Formula & Symmetry & System & Method & Net magnetic moment [μB per atom] \\
\hline
rhombohedral Pd$_2$Co$_3$Ni$_2$ & R3m & (11-20) plane strained biaxially by -1% & DFT (r2SCAN) & 1.11 \\
rhombohedral SrCrF$_6$ & R-3m & - & mBEEF & 0.25 \\
hexagonal Fe$_3$Ni & P6$_3$/mmc & at a pressure of 8 GPa & TASK & 2.21 \\
Mn5FeCo4 & P4/mmm & - & DFT (LDA) & 1.87 \\
Mn4Co2PbSi & P-4m2 & - & HLE17 & 2.09 \\
rhombohedral Fe$_2$Co$_2$Sn & R-3m & - & DFT (LDA) & 1.50 \\
orthorhombic NbPtCo$_2$ & Amm2 & - & DFT-PBEsol & 0.23 \\
orthorhombic TiV$_3$Mn$_4$ & Fmmm & - & MS-B86bl & 0.04 \\